First-principles data

At the r2SCAN+rVV10 with HSE06 band edges level, a Nb atom occupying a Cd lattice site in wurtzite CdSe (remark: spin-orbit coupling matters here, and is left out; less sure for a partly filled d or f shell; a charge may not be stable; an unsure finite-size correction) shows a (3+/2+) defect level above the top of the valence band of 0.29 eV and a (3+/2+) defect level below the bottom of the conduction band of 1.29 eV.
According to RPBE//rev-vdW-DF2, SiCl2SiCl3 on the Si-terminated tetragonal WSi2(112) surface at an initial N coverage of 4.8 atoms/nm² (cell cross-section 1.24 nm^2) (remark: the same calculation in rev-vdW-DF2 missed its lab check on clean surfaces; the surface itself rearranges; the layer rearranges into a lower form than its reference; an adsorbed state may be short-lived) has an adsorption energy relative to that on the clean surface (positive = destabilized) of 0.39 eV.
At the ωB97M-V//r2SCAN+rVV10 level, the reaction Sc* + 3 CH3OH(g) → Sc vacancy holding 3 H + Sc(OCH3)3(g) at a top Sc atom (originally bonded to 5 O) on clean (111) surface of bixbyite Sc2O3 (1.67 nm^2 surface supercell) (remark: r2SCAN+rVV10 missed its lab check on which materials etch) shows a total reaction energy per atom removed of 1.50 eV.
At the HSE06 (relaxed in HSE06) level, interstitial Cl in a-InGaZnO4 cooled at a rate of 3 K ps⁻¹ (mean value over the sites) (remark: a learned potential made the glass; not checked against measurements; a lower hop is often missed; one hop doesn't show how mobile it is) shows a minimum single-hop activation energy for Cl migration, q = -1 of 1.15 eV.
At the binary-encounter-Bethe (BEB) theory on G0W0 levels//ωB97X-D3(BJ) level, gaseous MgI (name: magnesium monoiodide) (remark: not checked against measurements) shows an energy of the electron-impact ionisation cross-section maximum of 44 eV.
At the RPBE//rev-vdW-DF2 level, the dissociation of adsorbed O2 into 2 adsorbed O atoms on Rh(211) at an EtCp coverage of 1.7 nm⁻² (cell cross-section 1.78 nm^2) (remark: any barrier to entering the layer is left out) shows an E_a,app (from the gas-phase reactant) of -1.57 eV.
At the r2SCAN level, the 11 non-hydroxyl O atoms (those within 4 Å of the defect) at interstitial H (charge +1; as a hydroxyl; nearest metals Zn at 2.2 Å, Zn at 2.4 Å, In at 2.6 Å, Zn at 2.6 Å and Ga at 2.9 Å) in amorphous oxide with a metal composition of In:Ga:Zn = 1:3:2 (remark: not checked against measurements; a learned potential made the glass; without the cell's charged background, about 0.2 eV higher per unit of positive charge) shows a mean O 1s binding energy shift in the initial-state approximation, relative to the same atoms without the defect of 0.11 eV.
According to HSE06 ΔSCF on r2SCAN geometries, Ag on Cd's site next to P on Te's site in zinc-blende CdTe (F-43m) (charge +2, atom: P with 1 Ag at 2.33 Å and 2 Te at 2.58 Å, part of the defect) (remark: such values missed their lab check, which had only other elements) has a P 2p BE shift referenced to the phosphorus-on-tellurium defect with charge -1 of 2.36 eV.
At the rev-vdW-DF2//r2SCAN+rVV10 level, the etch step (*Ge)2(*GeH)GeI + I(g) → (*Ge)(*GeH)GeI2 + *Ge• (I• breaking the Ge-Ge back bond) on germanium (100)-(2×1) with a single hydrogen on each dimer atom (1.28 nm^2 surface supercell) (remark: not checked against measurements; without the halogen atom's spin-orbit coupling) shows an adsorption energy of the reactant in the initial state, negative when bound of -0.69 eV.
According to r2SCAN+rVV10, a gain peak (mostly the antisymmetric C-H stretch of CH3 bonded to C) in the infrared difference spectrum (after less before, reacting groups only, field normal to the surface, 20 cm-1 line width) of the step Si-H* + Hf(NEtMe)4 → Si-NEtMe* + HfH(NEtMe)3 on H-saturated Si(100)-2×1 (two H per dimer, one on each Si) (supercell cross-section 1.2 nm²) (remark: not checked against measurements; the product may have lower forms) has an IR intensity gain per cell, expressed as a single line of equal peak height of 11 km/mol.
According to DD-PBE0 on HSE06 geometries, the complex formed by a Ta atom occupying a Zr lattice site and a La atom occupying a Zr lattice site in monoclinic ZrO2 (charge -1, spin 1/2, about C1 symmetry, nucleus: O with 3 Zr at 2.09 to 2.36 Å, 1 Ta at 2.23 Å and 1 O at 2.39 Å, 2.23 Å from the atom with the most spin) (remark: the sign means little, as η is near 1) has a ¹⁷O quadrupole coupling constant of 1.31 MHz.
According to rev-vdW-DF2 with HSE06 band edges, a Sn atom occupying a Zn lattice site in ZnMgO2 (Pmc21) (atomically ordered alloy, each species in equilibrium with its pure elemental phase) (remark: an unsure finite-size correction; not checked against measurements) has a defect formation enthalpy with the Fermi energy at midgap of 0.26 eV and a thermodynamically stable charge state at E_F = E_VBM + E_g/2 of 2 e.
At the optB88-vdW//rev-vdW-DF2 level, the reaction HCOOH* → HCO* + OH* on Ir(111) precovered with 1.9 (MeCp) per nm² (cell cross-section 1.61 nm^2) (remark: the same calculation in rev-vdW-DF2 missed its lab check on clean surfaces' barriers) shows an energy barrier for the surface reaction from the adsorbed initial state of 0.31 eV and an activation barrier for the back reaction starting from separately adsorbed products of 0.33 eV.
At the ωB97M-V//ωB97X-D3(BJ) level, the gas-phase ligand exchange Al(N(CH3)2)3 + Al(CH3)3 → Al(N(CH3)2)2(CH3) + Al(N(CH3)2)(CH3)2 (remark: not checked against measurements) shows a free enthalpy of reaction Δ_rG at 200 °C and 1 bar of -24.7 kJ/mol, a free enthalpy of reaction Δ_rG at 300 °C and 1 bar of -26.3 kJ/mol and a free enthalpy of reaction Δ_rG at 400 °C and 1 bar of -27.9 kJ/mol.
At the r2SCAN ΔSCF on HSE06 geometries level, an O atom (bonded to 4 Al at 1.85 to 1.98 Å; 4.0 Å from the defect's centre; 1.1 Å into the amorphous Al2O3 from the interface) at an O vacancy (charge +2; 5.1 Å into the amorphous Al2O3 from the interface) in a stack of amorphous Al2O3 on amorphous InGaZnO4 (remark: atoms' shifts narrowly missed their lab check; one small model of the interface; includes a wider rearrangement of the stack; not converged with the cell's size) shows an O 1s BE shift (reference: mean peak position inside the amorphous Al2O3, defect absent) of 1.79 eV.
At the PBEsol ΔSCF on r2SCAN+rVV10 geometries level, a surface Hf atom (bonded to 6 O, and to Cl of the adsorbate; 1.6 Å below the adsorbate-free surface's top heavy atom) beside intact adsorbed HfCp2Cl2 on hydroxylated monoclinic HfO2(-111), with 2.3 terminal OH and 2.3 bridging OH per nm² (coverage 0.76 per nm²) (remark: its lab check passed, but had no case like this; its calibration, in a metal, may not carry over; less sure for a transition metal in a compound) shows an E_B(Hf 4f7/2) (adsorbate-free surface E_vac = 0, calibrated to one experimental line) of 21.10 eV.
At the HSE06 level, an Os atom occupying a Ti lattice site in antiferrodistortive TiSrO3 (charge +2, spin 1, about C1 symmetry, nucleus: O with 1 Os at 1.96 Å, 1 Ti at 1.98 Å and 2 Sr at 2.74 to 2.75 Å, 1.96 Å from the atom with the most spin) (remark: some of the distortion may be the host's own) shows an a_iso(¹⁷O) of -1.91 MHz, an electron–nuclear dipolar coupling constant T for ¹⁷O (A∥ = A_iso + 2T) of 4.61 MHz, a ¹⁷O quadrupole coupling constant of -4.46 MHz, an electric field gradient asymmetry parameter of 0.02, a site spin magnetisation (Voronoi-cell integration) of 0.114 electrons and a net s-electron spin within the atom's projector augmented-wave sphere of 0.001 electrons.
At the LAK on r2SCAN geometries level, an O atom (bonded to 3 In and 1 Zn; 3.59 Å from the defect) at an O vacancy holding two H (charge +2; as one H on metal and a hydroxyl; the missing O was bonded to 4 In; nearest metals In at 2.1 Å, In at 2.3 Å, In at 2.3 Å, In at 2.7 Å and Zn at 3.7 Å) in amorphous ternary oxide containing indium and zinc in a mole ratio of 2 to 1 (remark: such values missed their lab check; a learned potential made the glass) shows a ¹⁷O C_Q of 0.92 MHz.
At the rev-vdW-DF2 level, Mo(C6H6)* decomposition to Mo* + C6H6* on Mo(321) in the presence of 16.2 preadsorbed O per nm² (cell cross-section 1.11 nm^2) (remark: this method missed its lab check on clean surfaces' barriers; the surface itself rearranges; the layer rearranges into a higher form than its reference, and a lower one may exist; a lower path may have been missed; only an estimate, as no saddle converged; the top lies below the separated reactants or products) shows an activation barrier for the back reaction starting from separately adsorbed products of -0.12 eV.
According to HSE06, Be on Ga's site next to In on Ga's site in beta-Ga2O3 (C2/m) (charge +1, spin 1, on the Ga site with 4 O at a mean 1.84 Å and the Ga site with 6 O at a mean 2.00 Å, about C1 symmetry, nucleus: Ga with 6 O at 1.91 to 2.16 Å, 2.16 Å from the atom with the most spin) (remark: the isotropic part lacks core polarization) has an A_iso(⁶⁹Ga) of -17.1 MHz and a ⁶⁹Ga anisotropic hyperfine parameter b (A∥ = a + 2b) of -0.31 MHz.
According to r2SCAN with HSE06 band edges, an interstitial K atom in fluorite CeO2 (remark: a lower state may be missing; a further charge may be stable) has a maximum stable charge state, q_max of 1 e and a lowest stable defect charge state of 0.00 e.
At the PBEsol ΔSCF on r2SCAN geometries level, a vacancy of S in zinc-blende ZnS (F-43m) (charge -2, atom: S with 4 Zn at 2.32 to 2.73 Å, 3.6 Å from the defect) (remark: such values missed their lab check, which had only other elements) shows a ΔE_B(S 2p) relative to the perfect crystal of -0.91 eV.
At the LAK on r2SCAN geometries level, a Ga atom (bonded to 4 O; 3.57 Å from the defect) at an O vacancy (charge +2; the missing O was bonded to 3 In and 1 Zn; nearest metals In at 2.2 Å, In at 2.4 Å, In at 2.4 Å, Zn at 2.9 Å and Ga at 3.5 Å) in amorphous oxide with a metal composition of In:Ga:Zn = 2:1:1 (remark: such values missed their lab check; a learned potential made the glass; includes a lasting rearrangement of the glass) shows a ⁷¹Ga NMR quadrupolar coupling parameter C_Q of 19.0 MHz.
At the PBEsol ΔSCF on r2SCAN geometries level, the complex formed by a P atom occupying a Si lattice site and a N atom occupying an O lattice site in ZrSiO4 (I41/amd) (charge 0, atom: P with 1 N at 1.56 Å and 3 O at 1.57 Å, part of the defect) (remark: such values missed their lab check, which had only other elements) shows a P 2p BE shift referenced to the phosphorus-on-silicon defect with charge +1 of -1.29 eV.
At the HSE06 level, a Ga vacancy near the interface of pseudomorphic Al0.25Ga0.75N on GaN(0001) (4.2 Å into the GaN from interface 2, the N face, (000-1), of GaN against Al0.25Ga0.75N, at a site bonded to 4 N) (remark: one site in one model; a broken-symmetry spin state) shows an integrated spin density in charge state +1 of 0.00 μ_B, a nearest N–N spacing across the vacancy for q = +1 of 3.59 Å and a largest local magnetic moment by Hirshfeld analysis, on N, charge state +1 of 0.76 μ_B.
At the DD-PBE0 on HSE06 geometries level, the complex formed by a P atom occupying a Si lattice site and a B atom occupying a C lattice site in 4H-SiC (4H polytype, charge +1, spin 1/2, on the quasi-cubic site of C and the quasi-cubic site of Si, about C1 symmetry, nucleus: B with 1 P at 1.87 Å and 3 Si at 1.95 to 2.02 Å, part of the defect and with the most spin) shows an isotropic hyperfine parameter a for ¹¹B of 9.96 MHz, a b(¹¹B) (A∥ = a + 2b) of 20.0 MHz, a C_Q(¹¹B) of 1.36 MHz and a site spin magnetisation (Voronoi-cell integration) of 0.279 electrons.
According to rev-vdW-DF2, the reaction Ru(tmm)(CO)3* → Ru(tmm)(CO)2* + CO* on Al-terminated RuAl(100) precovered with 16.1 H per nm² (1.61 nm² cell, tmm: trimethylenemethane) has a Ru-C bond length in the transition state (breaking bond) of 2.66 Å, a modulus of the imaginary harmonic frequency of the transition structure on a rigid slab of 55 cm-1, a Bader charge on the adsorbate in the transition state (net) of -2.98 e and a zero-point energy contribution to the forward activation barrier of -0.10 eV.
At the rev-vdW-DF2//r2SCAN+rVV10 level, the reaction AlI* + 2 F* → Al vacancy + AlF2I(g) at a top Al atom (originally bonded to 5 F) on (11-20)-oriented α-AlF3 (1.39 nm^2 surface supercell) (remark: not checked against measurements) shows an energy cost of releasing the etch product from the surface into the gas phase of 3.49 eV.
According to transition-state theory on RPBE, a Hf monomer on Cu(111) (remark: the same calculation in r2SCAN+rVV10 missed its lab check on barriers; the prefactor is assumed, and may be tenfold off; only a scale, as the barrier is under 3 kT) has a rate constant k_hop(25 °C) per path, easiest direction of 1.2e+12 s⁻¹, a rate constant k_hop(100 °C) per path, easiest direction of 2.1e+12 s⁻¹, a rate constant k_hop(250 °C) per path, easiest direction of 4.3e+12 s⁻¹ and a rate constant k_hop(400 °C) per path, easiest direction of 6.8e+12 s⁻¹.
According to DD-r2SCAN + one-dimensional multiphonon theory with HSE06 coupling, an O vacancy defect in wurtzite BeO (net spin moment: 1 μB for charge -1, 0 μB for charge -2) (remark: one charge is never the lowest (negative U); a lower electronic state was found; such values missed their lab check badly, and real capture can be far faster) has a σ_n(T = 300 K) for direct multiphonon capture of an electron at a defect of charge -1 of 3.3e-18 cm².
At the ωB97X-D3(BJ) level, the gas-phase ligand exchange SiH2I2 + Al(N(CH3)2)3 → SiH2IN(CH3)2 + Al(N(CH3)2)2I shows an activation entropy at 298 K and 1 bar relative to the separated reactants on the singlet surface of -182.3 J/(mol K) and a ZPE contribution to ΔH‡ relative to the separated reactants on the singlet surface of 2.1 kJ/mol.
At the harmonic transition-state theory on RPBE//rev-vdW-DF2 level, the reaction Al(CH2CHCH2)(N(CH3)2)* → Al(N(CH3)2)* + CH2CHCH2* on Al-terminated NiAl(100) shows a log10(k_1/s⁻¹), forward step, T = 200 °C of 4.7, a log10(k_1/s⁻¹), forward step, T = 300 °C of 6.2, a log10(k_1/s⁻¹), forward step, T = 400 °C of 7.2 and a log10 of the reverse rate constant in s⁻¹ at 300 °C, per site at unit coverages of 2.4.